Calculated properties

Crystal, Space group, Case, Functional, Remark, Result
atomic C on the Si/Ti-terminated C54-TiSi2(131) surface, -, "axes a < b < c, 1.4 C atoms/nm², most stable site", rev-vdW-DF2, this method missed its lab check on pure metals, "adsorption energy (C taken from gaseous CH4 minus 2 H2, negative if exothermic) 1.72 eV"
reaction Ir(MeCp)(cod)* → Ir(cyclo[C(CH2)CHCHCHCH])(cod)* + H* on Ir(100), -, "cod: 1,5-cyclooctadiene", harmonic transition-state theory on rev-vdW-DF2, "this method missed its lab check on barriers; an adsorbate's ring lies on the surface, and has nearly left its metal", "log10 of the backward rate constant in s⁻¹ (300 °C, per site at unit coverages) -22.3"
aqueous reaction [B(OH)₄]⁻ + C₆H₈O₇ → [B(C₆H₅O₇)(OH)]⁻ + 3 H₂O, -, "ligand, in any protonation state: citrate", DLPNO-CCSD(T)/CBS//B3LYP-D4 plus ωB97M-V/SMD solvation with no outer waters, "not checked against measurements, and ωB97M-V/SMD's mean absolute error on binding constants is 9.3 log units", log10 of the equilibrium constant at 25 °C 16.2
aqueous Mo–N bond cleavage by H2O in MoO₂(OH)-NHMoO₂OH (oxidized Mo nitride surface cluster), -, "3 further explicit waters, in pure water, hydrolysis", ωB97M-V/SMD//B3LYP-D4, "this method missed its lab check; the change with temperature is unreliable; the metal has fewer neighbors than in many solids, so may react far more easily than its film; the metal may hold too few waters; ωB97M-V's barriers on metals are below measured ones; forms with a further bridge, which can be much lower, were left out", "Gibbs energy barrier at 80 °C (largest rise from the reactants or any minimum reached first) 24.2 kJ/mol; log10 of the Eyring rate per bond in s⁻¹ (80 °C, in pure water) 9.3; Gibbs energy barrier at 160 °C (largest rise from the reactants or any minimum reached first) 27.6 kJ/mol; log10 of the Eyring rate per bond in s⁻¹ (160 °C, in pure water) 9.6"
amorphous CaMgSi2O6, -, "reaction Ca-O + H2 → Ca-H + H-O of one molecule with one Ca-O bond, at one 2.36 Å bond picked as typical, with the attacked Ca bonded to 6 O, and the leaving O to 1 Si, 1 Mg and 1 Ca at angles of 104° and 129° to the bond", rev-vdW-DF2 on r2SCAN+rVV10 geometries, not checked against measurements; a learned potential made the glass; the search is unsure in glasses with a metal, energy of the molecule beside the bond before it reacts (relative to the free gas and the empty glass) 0.05 eV
hydroxylated α-Al₂O₃(0001) surface bearing 15.3 bridging OH per nm², -, "reaction O-Ta(NtBu)(NEt2)2* + H2O → O-Ta(NtBu)(NEt2)(OH)* + HNEt2 (co-reactant's ligand exchange; following O-H* + Ta(NtBu)(NEt2)3 → O-Ta(NtBu)(NEt2)2* + HNEt2; the grafted Ta is bonded to one O and two OH of the surface), 1.37 nm² cell", transition-state theory on RPBE//r2SCAN+rVV10, r2SCAN+rVV10 missed its lab check on barriers; a higher saddle may lie on the way; a lower path may exist, "log10 of the rate of crossing the barrier in s⁻¹ (from the gas at 1 Torr, per free site, 100 °C) -10.8; log10 of the rate of crossing the barrier in s⁻¹ (from the gas at 1 Torr, per free site, 200 °C) -8.1; log10 of the rate of crossing the barrier in s⁻¹ (from the gas at 1 Torr, per free site, 300 °C) -6.3; log10 of the rate of crossing the barrier in s⁻¹ (from the gas at 1 Torr, per free site, 400 °C) -5.1; log10 of the rate constant of crossing the barrier in s⁻¹ (from the adsorbed state, 100 °C) -2.0"
Si-I, -, "Si–Zn complex (Siᵢ–Zn_Si), net spin 1 μB at charge +1 and 0 μB at charge 0", HISS, it has rearranged away from the named sites; such values missed their lab check, emission width at 0 K (electron capture at charge +1) 0.04 eV; emission width at 0 K (hole capture at charge 0) 0.05 eV
amorphous In-Ga-Zn oxide (In:Ga:Zn = 1:2:1), -, "O atom (bonded to 1 In, 1 Ga and 2 Zn at 1.88 to 2.37 Å), defect-free, quenched sample 5", HSE06 on r2SCAN geometries, such values missed their lab check; a learned potential made the glass, quadrupole coupling C_Q of ¹⁷O -2.65 MHz
an O vacancy holding one H in amorphous In-Si-Zn oxide (In:Si:Zn = 3:1:2), -, mean over sites, HSE06, a learned potential made the glass; not checked against measurements, "lowest single-hop barrier (charge +1, from H on metal to a hydroxyl) 1.10 eV; lowest single-hop barrier (charge +1, H moves among the metals) 1.38 eV"
β-Si₃N₄, P6₃/m, "Si–Mg complex (SiN–MgSi), on the N site with 3 Si neighbours at a mean 1.73 Å, net spin 1 μB at charge 0 and 0 μB at charge -1, in a metastable form at charge -1", HISS, this method missed its lab check, transition level above valence band (0/-1) 4.43 eV; transition level below conduction band (0/-1) 2.19 eV
amorphous HfO₂ with a surface fluorine density of 6.7 nm⁻², -, "C atom (bonded to 3 H and Si; one of 3 alike) of intact adsorbed SiHMe3, coverage 0.84 per nm²", HSE06 ΔSCF on r2SCAN+rVV10 geometries, "not checked against measurements; one small patch, and a learned potential made the glass; the surface is metastable, as it has a lower form", core-level C 1s binding-energy shift (relative to C bonded to 3 H and Si in gaseous SiHMe3) -0.01 eV
reactant complex of the gas-phase abstraction Ir(EtCp)(CO)2 + O → Ir(cyclo[C(CH2CH2)CHCHCHCH])(CO)2 + OH, -, triplet, PBE0-D3(BJ)//ωB97X-D3(BJ), not checked against measurements, enthalpy at 298 K relative to the separated reactants -54.2 kJ/mol
Zn at the Σ5 (310)[001] symmetric tilt grain boundary in bcc W, -, 1.26 solute atoms per nm², PBEsol, the same calculation in r2SCAN missed its lab check, segregation energy from its most stable site in bulk W (negative if bound) (most stable site) -0.55 eV
wet-etch step in which H₂SO₄ in water breaks the Zr-O bond of the ZrO₂ cluster model Zr(OH)₃-OZr(OH)₃, -, "3 further explicit waters, etchant at 1 mol/L, its parts already together, a path on which the metal first binds the new group", PBE0-D3(BJ)/SMD//B3LYP-D4, "this method missed its lab check; includes the metal's uptake of water; the metal may hold too few waters; forms with a further bridge, which can be much lower, were left out", "Gibbs energy of the fourth transition state relative to the separated reactants (Zr-O breaks, 25 °C) -85.1 kJ/mol"
"O vacancy defect near the polar-face SiO₂/4H-SiC interface, model no. 3", -, "5.6 Å into the amorphous SiO2 from interface 1, the Si face, (0001), of 4H-SiC against SiO2, total charge 0, reaction: Si-Si + H2 → Si-H + H-Si", RPBE, one path at one site in one model; may include a change elsewhere in the stack; not checked against measurements, forward barrier 2.19 eV; reverse barrier 3.06 eV; reaction energy (final less initial state) -0.87 eV
amorphous Ta45Si30C25, -, melt-quenched, PBEsol, some light atoms bonded to each other; a learned potential made the glass, density 11.2 g/cm³
Co_6/AlN(101̄0) (clean surface), -, lowest flat-lying form, r2SCAN+rVV10, the flat form isn't level, shortest Co-Co distance within the cluster 2.21 Å; shortest distance to a surface N atom 1.87 Å; net Bader charge on the cluster -0.10 e; net Hirshfeld spin moment on the cluster 12.4 μB; adhesion energy against the free cluster frozen in this shape (positive if bound) 9.55 eV
bare Rh(111) surface, -, "ordered monolayer of the phosphonic acid C11H23O3P (R-PO(OH)2 → RPO3H* + ½ H2, R = undec-10-enyl)", r2SCAN+rVV10 on rev-vdW-DF2 geometries, this kind of calculation missed its lab check, "packing density with the lowest energy per molecule (out of 3.22, 4.02 and 4.6) 4.02 molecules/nm²"
"Ge(100)-(2×1), with one H on each dimer atom, after replacing 6.3 H per nm² by Cl", -, "reaction H(surface) + HCl(g) → Cl(surface) + H2(g), 1.28 nm² cell", r2SCAN+rVV10, this method missed its lab check on metals, mean reaction energy (from zero up to this coverage) -0.62 eV; mean reaction energy (from 4.7 per nm² up to this coverage) -0.55 eV
reaction Ru(CH3CH)Cp(CO)2* → RuCp(CO)2* + CH3CH* on Ru(10-11), -, -, harmonic transition-state theory on RPBE//rev-vdW-DF2, "an adsorbate's ring lies on the surface, and has nearly left its metal; a lower path, on which other bonds change too, may exist", log10 of the forward rate constant in s⁻¹ (200 °C) 11.3; log10 of the forward rate constant in s⁻¹ (300 °C) 11.7; log10 of the forward rate constant in s⁻¹ (400 °C) 11.9
an O vacancy with added NH near the interface of amorphous SiO2 on amorphous InGaZnO4, -, 2.2 Å into the amorphous InGaZnO4 from interface 1, TASK, one site in one model; the glass itself may hold the carrier; the passivant doesn't stay bonded at the defect; a nearby site is lower; a lower state of another sort isn't counted; includes a wider rearrangement of the stack; an unsure charge correction; the same calculation in HSE06 missed its lab check, transition level above valence band of amorphous InGaZnO4 (+6/+5) 0.25 eV
amorphous InGaZnO₄ generated with a cooling rate of 270 K/ps, -, "In atom (bonded to 5 O; to 4 O without the defect; 3.96 Å from the defect) at an O vacancy with one H 4.6 Å away (charge +1; as H on metal; the missing O was bonded to 1 In and 3 Zn; the metals nearest to the vacant site are Zn at 1.9 Å, Zn at 2.3 Å, In at 2.6 Å, Zn at 2.9 Å and Ga at 3.2 Å)", LAK on r2SCAN geometries, "such values missed their lab check, which had only other elements; a learned potential made the glass; includes a lasting rearrangement of the glass", quadrupole coupling C_Q of ¹¹⁵In -315 MHz
a Ga dangling bond (backed by two As and one O) near the interface of Al2O3 on Ga-terminated GaAs(001), -, "0.8 Å into the GaAs from interface 1, the upper cation-terminated (001) face of GaAs against Al2O3, total charge 0, reaction: among the atoms of Ga-H + HF, a step that breaks Ga-H, Al-O, Al-O, O-Al and F-H and forms Ga-O, O-Al, O-Al, Al-F, Al-F, Al-O, Al-O and H-H", r2SCAN, one path at one site in one model; the products have a lower arrangement; not checked against measurements, energy of the final state relative to the neutral passivated site alone and HF in the gas -0.59 eV
bare Co(0001), -, "C atom (bonded to 2 O and C) of intact adsorbed tBuCOOH, coverage 1.19 per nm²", r2SCAN on r2SCAN+rVV10 geometries, -, "Bader charge of C (ground state) 1.52 e; Bader charge of C (with the core hole, counting its charge) 0.33 e; local spin moment of C (ground state) -0.02 μB; local spin moment of C (with the core hole) 0.34 μB; adsorbate's gain of Bader electrons with the core hole (which overstates the charge transfer) 1.03"
F in an interstitial site of the Σ3 (111)[11̄0] symmetric tilt boundary of CsCl-type NiAl, -, 1.76 solute atoms per nm², r2SCAN, -, "shortest F-Ni distance 2.21 Å; expansion normal to the boundary, relative to the clean one 0.25 Å"
amorphous In-Ga-Zn oxide (In:Ga:Zn = 2:1:2), -, "Ga atom (with a share of the trapped electrons; neighbours O at 1.86, 1.95 and 1.98 Å; nearest metal In at 2.62 Å; 1.84 Å from the defect) at an O vacancy holding one H (charge -1; as H on metal; the missing O was bonded to 3 In and 1 Ga; nearest metals Ga at 1.8 Å, In at 2.2 Å, In at 2.4 Å, In at 2.5 Å and Ga at 3.4 Å)", LAK ΔSCF on r2SCAN geometries, "not checked against measurements; a learned potential made the glass; it may ionize in a larger cell; metals trap two of the electrons, and in HSE06 such forms are almost never as stable as charge +1; without the cell's charged background, about 0.2 eV higher per unit of positive charge", core-level Ga 2p binding-energy shift (relative to its element's mean in the defect-free film) -0.35 eV
a-La₂O₃, -, "reaction La-O + CH3OH → La-OCH3 + H-O of one molecule with one La-O bond, at one 2.37 Å bond picked for a low transition state, with the attacked La bonded to 5 O, and the leaving O to 4 La at angles of 103°, 112° and 139° to the bond", r2SCAN+rVV10, this method missed its lab check on reaction energies; a learned potential made the glass; other bonds change too; the search is unsure in glasses with a metal; the molecule falls apart with no barrier; the attacked bond doesn't fully break, "free energy of reaction (each gas at 1 bar, 25 °C) -0.24 eV; free energy of reaction (each gas at 1 bar, 400 °C) 0.47 eV; free energy of reaction (each gas at 1 bar, 900 °C) 1.37 eV"
a 4-atom Re cluster on Ti(0001), -, "lowest form found, unreacted with the surface", PBEsol, the same calculation in r2SCAN+rVV10 missed its lab check; the program warned about an electronic state; the slab's magnetism may be an artefact, energy per atom relative to the bulk metal 1.00 eV; binding energy per atom against free atoms (positive if bound) 7.78 eV; energy to split into adsorbed clusters of 2 and 2 atoms 0.79 eV
"bare θ-TaN(0001), ending in Ta", -, "ordered monolayer of the phosphonic acid C8H19O3P (R-PO(OH)2 → RPO3H* + ½ H2, R = octyl), 3.36 molecules per nm², 1 per cell", rev-vdW-DF2, "this kind of calculation missed its lab check; such changes were mostly too negative; a packing that reacted further is lower, so the layer may not last", change in work function on coating -3.03 eV
"vacancy-compensated Gd-doped Pca2₁ Hf₀.₅Zr₀.₅O₂, Gd on 12.5% of cation sites and vacancies on 3.12% of O sites", -, "(001) film at 0% biaxial strain, one quasi-random Hf14Zr14Gd4O62 cell, lowest unconstrained path found for polarization reversal in 32 formula units", r2SCAN+rVV10, not checked against measurements, switching barrier 73.5 meV per formula unit
a shorted capacitor of tetragonal (P4mm) PbZr0.5Ti0.5O3 (001) between O-ended IrO2(101) electrodes, -, "11 cation planes thick, ending in PbO, ordered alloy, rutile IrO2 strained to fit the film, single domain", spin-polarized r2SCAN+rVV10 on geometries relaxed without spin, the same calculation in r2SCAN+rVV10 missed its lab check; the electrode is strained by up to 5.9%; an interface reacted; includes any change in the interface's bonding, change in the electron barrier on polarization switching (pointing away from the electrode minus toward it) 0.48 eV
a-ZrO₂, -, "reaction Zr-O + HBr → Zr-Br + H-O of one molecule with one Zr-O bond, at one 1.96 Å bond picked for a low transition state, with the attacked Zr bonded to 6 O, and the leaving O to 2 Zr at an angle of 146° to the bond, in the product", r2SCAN+rVV10, a learned potential made the glass; other bonds change too, distance from the attacked Zr to the leaving O 2.70 Å; distance from the attacked Zr to the molecule's Br 2.69 Å; distance from the molecule's Br to the transferred H 2.47 Å; distance from the leaving O to the transferred H 0.98 Å